Calculated properties

Crystal	Space group	Method	Result
monoclinic TlGeCl$_3$	Pc, No. 7	r²SCAN+rVV10	bulk modulus K 16 GPa
triclinic FeGeSi$_{30}$	P1, No. 1	r²SCAN	magnetic moment per atom 0.00 μB per atom
Sc9Co3Sn4	Pm-3m	r²SCAN	ρ 5.41 g/cm3; ΔE vs. competing phases 165 meV atom⁻¹; atomisation energy per atom 4.40 eV atom⁻¹; density of states at the Fermi level 0.37 per eV per atom
Cs3LuH6	P21/c	HSE06	atomic volume 24.0 Å^3/atom